Calculated properties

Substitutional Ga on the Al site (Ga_Al) in Cr3Si-type Mo3Al (1/8 substitution) was studied in RPBE, where its DOS within ~0.4 eV of EF equals 0.452 states/eV per atom.